| compound | space group | system | functional | remark | result |
|---|---|---|---|---|---|
| amorphous Ga-Zn oxide (Ga:Zn = 1:1) | - | O atom (neighbours Ga at 1.86 Å (which has 4 O), Ga at 1.86 Å (4 O), Ga at 1.89 Å (4 O)), defect-free, quenched sample 1, 1 eV broadening, energy scale calibrated to ZnO's measured peak | r2SCAN with a full core hole | such values missed their lab check; a learned potential made the glass | onset of the O K-edge absorption (where the cross-section reaches 0.25 Mb) 533.34 eV; centroid of the O K-edge absorption (over 528 to 548 eV) 539.00 eV; peak energy of the O K-edge absorption (1st of 3 peaks) 535.1 eV; peak energy of the O K-edge absorption (2nd of 3 peaks) 538.1 eV; peak energy of the O K-edge absorption (3rd of 3 peaks) 544.2 eV |
| reaction of WOCl4 with HBr to form WOBrCl3 and HCl in the gas phase | - | - | ωB97X-D3(BJ) | - | W-Br distance (new bond in the first product) 2.43 Å; W-Br Mayer bond order (new bond in the first product) 1.09; Hirshfeld charge on the W in the first product 0.66 e; H-Cl distance (new bond in the second product) 1.28 Å; H-Cl Mayer bond order (new bond in the second product) 0.99 |
| elementary step CH2* + * → CH* + H* on Ir(100) | - | - | optB88-vdW//rev-vdW-DF2 | not checked against measurements | reaction energy (each species adsorbed separately) -0.68 eV |
| oxygen interstitial close to the SiO2/Si3N4 interface | - | 1.4 Å deep in the amorphous Si3N4 measured from interface #2, number of Si bonds 2 for charge +2 e and 2 for charge -2 e | hybrid DFT (HSE06) | one site in one model; its depth differs with its charge; this method missed its lab check | transition level above valence band of amorphous Si3N4 (0/-2) 1.48 eV; transition level below conduction band of amorphous Si3N4 (0/-2) 2.96 eV; transition level above valence band of amorphous SiO2 (0/-2) 3.82 eV; transition level below conduction band of amorphous SiO2 (0/-2) 3.66 eV |
| gaseous i-Si4H10 | - | name: isotetrasilane | binary-encounter-Bethe (BEB) theory on G0W0 levels//ωB97X-D3(BJ) | not checked against measurements | electron energy at the peak of the ionization cross section 56 eV |
| NiAl (nickel monoaluminide) | Pm-3m, cubic | vacancy-mediated Cr diffusion, substitutional on the Ni site, paired with V_Ni | PBEsol on r2SCAN geometries | the same calculation in r2SCAN missed its lab check; an upper bound | activation energy of diffusion at a fixed vacancy concentration 2.63 eV |
| monoclinic HfO2 | P21/c | In on Hf's site next to N on O's site, charge +3, spin 1/2, on the O site with 3 Hf at a mean 2.08 Å, about C1 symmetry, nucleus: Hf with 7 O at 2.02 to 2.24 Å and 1 N at 2.58 Å, 2.58 Å from the atom with the most spin | DD-PBE0 on HSE06 geometries | - | net spin on the atom (in its Voronoi cell) 0.001 electrons |
| wurtzite ZnS with 4.17% Mg on the cation sublattice | - | cell and ions relaxed to zero stress, one Zn46Mg2S48 SQS cell, single ferroelectric domain | r2SCAN+rVV10 | not checked against measurements | piezoelectric constant e33 0.23 C/m²; piezoelectric constant e31 -0.18 C/m²; piezoelectric constant e15 -0.14 C/m²; piezoelectric constant e31,f of a clamped film -0.25 C/m² |
| monoclinic gallium oxide | - | substitutional Fe on the Ga site (Fe_Ga), charge -1, spin 2, on the Ga site with 6 O at a mean 2.00 Å, about Cs symmetry | DD-PBE0 on HSE06 geometries | - | net spin on all the Fe atoms 3.71 electrons; net spin on all the Ga atoms 0.02 electrons; net spin on all the O atoms 0.28 electrons |
| diamond(111), with one H on each top C atom | - | C atom (in C2H5Zn; bonded to 3 H and C) of the adsorbed product of the step C-H* + ZnEt2 → C-ZnEt* + C2H6, adsorbed at an areal density of 1.14/nm² | HSE06 ΔSCF on r2SCAN+rVV10 geometries | not checked against measurements; the product may have lower forms | core-level C 1s binding-energy shift (relative to C bonded to 3 H and C in gaseous ZnEt2) -1.30 eV |
| Pd_3 on unpassivated Si(100) p(2×2) (buckled-dimer reconstruction) | - | most stable horizontal arrangement | r2SCAN+rVV10 | the flat form isn't level | shortest Pd-Pd distance within the cluster 2.71 Å; shortest distance to a surface Si atom 2.34 Å; net Bader charge on the cluster -1.33 e; net Hirshfeld spin moment on the cluster 0.0 μB; adhesion energy against the free cluster frozen in this shape (positive if bound) 10.08 eV |
| amorphous In-Zn oxide (In:Zn = 1:5) | - | H atom (neighbours Zn at 1.62 Å (which has 3 O), Zn at 1.71 Å (3 O); nearest O at 2.42 and 2.97 Å) at an O vacancy holding one H (charge +1; as H on metal; the missing O was bonded to 4 Zn; nearest metals Zn at 1.9 Å, Zn at 2.0 Å, Zn at 2.1 Å, Zn at 3.1 Å and Zn at 3.1 Å) | DFT (r2SCAN) | such values missed their lab check, which had only other elements; a learned potential made the glass | quadrupole coupling C_Q of ²H 0.059 MHz; field-gradient asymmetry η 0.57 |